Calculated properties

When one triplet O2 molecule in GeSe2 (amorphous) (at one cell's bottleneck, centred 2.46 Å from the nearest atom of the undisturbed glass, closest contact O to Se 2.88 Å, at the transition state) is calculated with r2SCAN+rVV10 (remark: a learned potential made the glass; the search can miss sites where the gas takes an electron or reacts; the top is approximate, as no saddle converged), the net charge of the molecule from Bader analysis is -0.15 e, the fraction of the free-molecule spin retained on the molecule is 0.95, the internuclear distance of the molecule's bond is 1.235 Å, the maximum host-atom displacement is 0.80 Å and the deformation energy of the glass is 0.21 eV.
When one N2 molecule in CaMgSi2O6 (amorphous) (at one cell's lowest site, centred 2.71 Å from the nearest atom of the undisturbed glass, closest contact N to Mg 2.64 Å, at rest) is calculated with r2SCAN+rVV10 (remark: a learned potential made the glass), the net charge of the molecule from Bader analysis is -0.03 e, the internuclear distance of the molecule's bond is 1.110 Å, the maximum host-atom displacement is 0.14 Å and the deformation energy of the glass is 0.04 eV.
When one CO2 molecule in As2Se3 (amorphous) (at one cell's lowest site, centred 3.07 Å from the nearest atom of the undisturbed glass, closest contact O to Se 3.29 Å, at rest) is calculated with r2SCAN+rVV10 (remark: a learned potential made the glass), the net charge of the molecule from Bader analysis is -0.08 e, the maximum bond length in the molecule is 1.171 Å, the maximum host-atom displacement is 0.34 Å and the deformation energy of the glass is 0.04 eV.